First-principles data

Compound  Symmetry  System  Method  Remark  Result
β-Si3N4  P63/m  Au on Si's site, in its lowest form at each charge  HSE  the supercell may bias an open shell's anisotropy; not checked against measurements  formation energy shift per percent of tensile biaxial (001) strain, q = -2, at E_F = E_V -334 meV/%; lowest slope of formation energy vs. tensile strain among defect orientations, uniaxial stress along [100], charge -2, Fermi level at the valence band maximum -185 meV/%; maximum strain derivative of the defect formation energy over orientations, uniaxial tension along [100], charge state -2, Fermi level at the VBM 4 meV/%
alpha-quartz silicon(IV) oxide  -  Ag_i center, lowest-energy configuration for each charge state  HSE  the supercell may bias an open shell's anisotropy; not checked against measurements  formation energy shift per percent of tensile biaxial (001) strain, q = +2, at E_F = E_V -48 meV/%; lowest slope of formation energy vs. tensile strain among defect orientations, uniaxial stress along [100], charge +2, Fermi level at the valence band maximum -39 meV/%; maximum strain derivative of the defect formation energy over orientations, uniaxial tension along [100], charge state +2, Fermi level at the VBM 9 meV/%
m-hafnium(IV) oxide  -  vanadium atom occupying a Hf lattice site, lowest-energy configuration for each charge state  HSE  the supercell may bias an open shell's anisotropy; not checked against measurements  strain derivative of the formation energy in charge state 0 under tensile biaxial strain in the (001) plane 134 meV/%; ∂E_form/∂ε for [100] uniaxial loading with free lateral relaxation, tensile strain positive, charge 0 41 meV/%
indium gallium zinc oxide  P2/m, No. 10  V_In–Al_Zn center, ordered-cation model, ground-state structure for each q  HSEsol  the supercell may bias an open shell's anisotropy; not checked against measurements  formation energy shift per percent of tensile biaxial (001) strain, q = -1, at E_F = E_V 72 meV/%; linear coefficient of E_f(ε) for uniaxial stress in the [100] direction, ε > 0 in tension, charge state -1, ε_F at the VBM 46 meV/%
theta-aluminum(III) oxide  -  V_O center, lowest-energy configuration for each charge state  r²SCAN  the supercell may bias an open shell's anisotropy; not checked against measurements  formation energy shift per percent of tensile biaxial (001) strain, q = -1, at E_F = E_V 21 meV/%; linear coefficient of E_f(ε) for uniaxial stress in the [100] direction, ε > 0 in tension, charge state -1, ε_F at the VBM -19 meV/%
cubic diindium trioxide  -  Re_In center, lowest-energy configuration for each charge state  r²SCAN  the supercell may bias an open shell's anisotropy; not checked against measurements  lowest (most negative or least positive) strain derivative of the formation energy among defect orientations, (001) biaxial tension, charge state +3, Fermi level at the valence band maximum -45 meV/%; biaxial strain coefficient of the defect formation energy ((001) plane, tensile positive), highest value over all orientations, charge state +3, Fermi energy at the valence-band edge -7 meV/%; lowest slope of formation energy vs. tensile strain among defect orientations, uniaxial stress along [110], charge +3, Fermi level at the valence band maximum -22 meV/%; maximum strain derivative of the defect formation energy over orientations, uniaxial tension along [110], charge state +3, Fermi level at the VBM -2 meV/%
rock-salt magnesium monoxide  -  Au_Mg center, lowest-energy configuration for each charge state  r²SCAN  the spin is unsure; the supercell may bias an open shell's anisotropy; not checked against measurements  formation energy shift per percent of tensile biaxial (001) strain, q = +1, at E_F = E_V -116 meV/%; linear coefficient of E_f(ε) for uniaxial stress in the [110] direction, ε > 0 in tension, charge state +1, ε_F at the VBM -55 meV/%
HfZrO4  Pc  Ti on Hf's site next to interstitial H, an ordered alloy, in its lowest form at each charge  DD-r²SCAN  the supercell may bias an open shell's anisotropy; not checked against measurements  formation energy shift per percent of tensile biaxial (001) strain, q = -2, at E_F = E_V -2 meV/%; linear coefficient of E_f(ε) for uniaxial stress in the [100] direction, ε > 0 in tension, charge state -2, ε_F at the VBM 72 meV/%